First-principles data

1. InGaSTe2 [#9], -0.5% equibiaxial strain in (001): HSE computed E_gap 2.13 eV
2. K2ScTlI6 [R3]: HSE computed E_gap 3.26 eV
3. CsIF6 [#148], -1% equibiaxial strain in (10-10): HSE computed smallest direct gap 5.286 eV
4. Na3Cl2Br [P-3m1]: DFT-LDA atomic volume 21.7 Å^3/atom
5. SrGeF [#166]: SevenNet-0+D3(BJ) (machine-learned potential) E_f -2.20 eV atom⁻¹
6. Cd4SnGeO8 [C2/m]: HSE12 computed smallest direct gap 2.379 eV, G_Hill 49.62 GPa, Young's modulus E in the Hill approximation 133.5 GPa, Poisson's ratio (Hill) 0.345, longitudinal acoustic velocity (polycrystalline average) 5.509 km/s, transverse sound velocity vt of the polycrystalline aggregate 2.680 km/s
7. Hf4SiGe3 [Pm]: r²SCAN volumetric mass density 11.18 g cm⁻³, average nearest-neighbor distance ⟨dNN⟩ 2.650 angstrom, unit-cell parameter a 5.301 angstrom, b-axis lattice constant 3.871 angstrom, cell length c 6.951 angstrom, β (conventional cell) 90.20 degrees
8. 1T-NiTe2: r2SCAN+rVV10 mean density of states in a window of roughly ±0.2 eV centred on EF 0.507 states/eV per atom, mean magnitude of the group velocity on the Fermi surface 5.816 10⁵ m/s
9. ZnInGe3 [#8]: PET-OMAD-S (machine-learned potential) E_f 0.14 eV atom⁻¹
10. AgTl2AlF6 [Fm-3m]: r²SCAN E_f -2.60 eV atom⁻¹
11. β-GaSe [P63/mmc], +2% biaxial strain in the (10-10) plane: r2SCAN+D3(BJ) lowest zone-centre optic mode frequency (negative when imaginary) 13.57 cm⁻¹
12. As4S3O [P1], +3% biaxial strain in the (001) plane: r2SCAN+D3(BJ) atomic volume 23.2 Å^3/atom
13. Zn2GaAl2 [#164]: SevenNet-l3i5 (machine-learned potential) lowest zone-centre optic mode frequency (negative when imaginary) 60.33 cm⁻¹
14. HfTaRh6 [#123]: GGA-PBEsol elastic tensor component C33 413.3 GPa, elastic tensor component C44 191.5 GPa, Poisson's ratio (Hill) 0.264, longitudinal acoustic velocity (polycrystalline average) 5.789 km/s, transverse sound velocity vt of the polycrystalline aggregate 3.276 km/s, elastic Debye temperature θD 445.0 K
15. YRu [#194]: r²SCAN E_f -0.31 eV atom⁻¹
16. ScRhZnCd3 [R3m]: AM05 (remark: doubtful: the gap is so narrow that the bands may be crossed or inverted) computed E_gap 0.13 eV
17. KCd2InSe4 [#121]: r²SCAN (remark: doubtful) average electronic part of the relative permittivity 5.938, directionally averaged long-wavelength refractive index 2.437
18. MgZr2C [#166]: PET-OMAD-S (machine-learned potential) E_f -0.54 eV atom⁻¹
19. InGa2AlSb4 [Amm2]: GGA-PBEsol E_f -0.09 eV atom⁻¹
20. LaRh2Zn3 [#191], +2% axial strain along [1-100] at fixed cross-section: r²SCAN mean density of states in a window of roughly ±0.2 eV centred on EF 0.480 states/eV per atom, strain energy Es 2.925 meV atom⁻¹, σ (uniaxial, tension positive) 2.682 GPa
21. Ni2Sn [#227]: BEEF-vdW bulk modulus B 120 GPa
22. CaAgZnSi2 [#119], +1.5% equibiaxial strain in (001): HSE atomic volume 19.1 Å^3/atom
23. ScAsSe3 [#11]: GGA-PBEsol (remark: doubtful) average electronic part of the relative permittivity 15.41, average lattice thermal conductivity at 300 K 2.060 W/m·K, average κL at 300 K (isotopically pure) 2.068 W/m·K, directionally averaged long-wavelength refractive index 3.926
24. Sc2AgP2O [#12], with the lattice vectors of La2AgP2O: HSE computed E_gap 0.98 eV
25. Ba2AsTaO6 [#225]: HSE06+BSE 589 nm refractive index with excitonic contributions included 2.595
26. ordered Ba0.75Ca0.25Se [#65]: SCAN+rVV10 atomic volume 33.6 Å^3/atom
27. Ag2BiAsO6 [#5]: r²SCAN average distance from Ag to its 4 nearest neighbors 2.344 angstrom
28. YCuIn [P63/mmc], on the lattice of ScCuIn: GGA-PBEsol ρλ along the c-axis 6.012 10⁻¹⁶ Ω m²
29. monoclinic NiP2 [#15]: DFT-LDA computed smallest direct gap 0.408 eV; vs experimental value: band gap 0.5 eV (monoclinic, polycrystal, thermal gap extrapolated to 0 K, resistivity vs temperature)
30. ZnSiSO2 [Pmc21], at 4 GPa: r2SCAN+rVV10 (remark: without LO-TO splitting) highest-frequency Γ mode without LO–TO splitting 846 cm⁻¹
31. KLiZnTe2 [I-4m2]: GGA-PBEsol elastic tensor component C33 39.43 GPa, elastic tensor component C44 6.64 GPa, Poisson's ratio (Hill) 0.295, longitudinal acoustic velocity (polycrystalline average) 2.953 km/s, transverse sound velocity vt of the polycrystalline aggregate 1.593 km/s, elastic Debye temperature θD 175.1 K
32. V2Mo3 [R-3m]: HSE (remark: without LO-TO splitting) highest-frequency Γ mode without LO–TO splitting 282 cm⁻¹